DFT results

| Crystal | Space group | Case | Theory | Remark | Highest-frequency Γ mode without LO–TO splitting [1/cm] |
|---|---|---|---|---|---|
| intermetallic CdYAuGa | F-43m | - | HSE06 | without LO-TO splitting | 167 |
| calcium aluminum nitride (Ca3AlN) | Pm-3m | - | PBEsol | without LO-TO splitting | 284 |
| Cd7S4Te3 | R3m | - | PET-OMat-S (machine-learned potential) | without LO-TO splitting | 273 |
| MgLa2Zn | Fm-3m | - | MACE-MPA-0 (machine-learned potential) | without LO-TO splitting | 196 |
| intermetallic FeCo3Pt2 | P2/m | - | PBEsol | without LO-TO splitting | 283 |
| BiFe2SbO8 | Immm | uniaxially strained by +2.4% along [100] | PBEsol | without LO-TO splitting | 684 |
| intermetallic YZrAl4 | F-43m | - | PBEsol | without LO-TO splitting | 442 |
| RuAu | P4/nmm | on the lattice of NiAu | PBEsol | without LO-TO splitting | 302 |